DFT results

NbPtZn (P-6m2, hexagonal) by GAM (remark: without LO-TO splitting) -> highest phonon wavenumber at q = 0 (without LO–TO splitting) 246 cm^-1
La6Cu2SiGeSe14 (P3, trigonal), -2.4% [1-100] uniaxial strain by r²SCAN (remark: without LO-TO splitting) -> highest phonon wavenumber at q = 0 (without LO–TO splitting) 431 cm^-1